Computed values

- triclinic ordered Sn0.25Ge0.5625Si0.1875 (#1), neutral silicon vacancy defect (VSi) (next to 3 Ge and 1 Sn), 32-atom cell, from the pure elements: DFT-r2SCAN (remark: doubtful) defect formation energy 1.47 eV